First-principles data

- Hf2Se10Sn2Ta (space group C2/m): rVV10 bulk elastic modulus 34 GPa
- NOY2 (space group R-3m): SevenNet-0 (machine-learned potential) bulk elastic modulus 159 GPa
- As2Ga5N2P (space group R3m): PET-OMat-S (machine-learned potential) bulk elastic modulus 80 GPa
- MgS (space group Cmc21): PET-OMAD-S (machine-learned potential) bulk elastic modulus 56 GPa; vs expt.: MgS (Fm-3m): bulk modulus = 78.9 GPa
- Hg4PoTe3 (space group Pm-3m): DFT-r2SCAN bulk elastic modulus 52 GPa
- FePd8 (space group I4/mmm): MEAM (force field) bulk elastic modulus 185 GPa
- HgLi2S3SnTe (space group Cm): PET-OMAD-S+D3(BJ) (machine-learned potential) bulk elastic modulus 40 GPa
- Ag3Au3CuIn6Ni2 (space group R3): PET-OMat-S (machine-learned potential) bulk elastic modulus 81 GPa